With rev-vdW-DF2, we obtain for one bismuth atom adsorbed on a 1T-phase SnS2 monolayer (remark: the same calculation in r2SCAN+rVV10 missed its lab check on metal adatoms) an adsorption energy from the free atom (negative if bound) of -1.690 eV.
Calculations on a single Mn adatom on Ti(0001) under 3% of biaxial tension with PBEsol (remark: the same calculation in r2SCAN+rVV10 missed its lab check on metal adatoms; functionals disagree on its spin) yield an adsorption energy from the free atom (negative if bound) of -3.652 eV.
Calculations on a single platinum atom on the (211) face of molybdenum with RPBE (remark: the same calculation in r2SCAN+rVV10 missed its lab check on metal adatoms) yield an adsorption energy from the free atom (negative if bound) of -5.903 eV.
With rev-vdW-DF2, we obtain for Ag adatom on clean wz-ZnO(10-10), single-adatom limit (remark: the same calculation in r2SCAN+rVV10 missed its lab check on metal adatoms) an adsorption energy from the free atom (negative if bound) of -1.151 eV.
Calculations on a lone Mn ad-atom directly on NiAl(110), with no layer in between with r²SCAN+rVV10 (remark: this method missed its lab check on metal adatoms) yield an adsorption energy from the free atom (negative if bound) of -2.917 eV.
Calculations on an isolated Mo adatom on Al(111) whose top layer contains Ag at a fraction of 1/4 with r²SCAN+rVV10 (remark: this method missed its lab check on metal adatoms; the adatom is metastable, as it's lower once it enters or rearranges the surface; functionals disagree on its spin; the added element's arrangement is assumed) yield an adsorption energy from the free atom (negative if bound) of -2.482 eV.
Calculations on a single tantalum atom on the (10-10) face of ruthenium with RPBE (remark: the same calculation in r2SCAN+rVV10 missed its lab check on metal adatoms; the program warned about an electronic state; the slab's magnetism may be an artefact) yield an adsorption energy from the free atom (negative if bound) of -7.421 eV.
Calculations on a single gold atom on the (100) face of palladium with r²SCAN+rVV10 (remark: this method missed its lab check on metal adatoms; the slab's magnetism may be an artefact) yield an adsorption energy from the free atom (negative if bound) of -3.702 eV.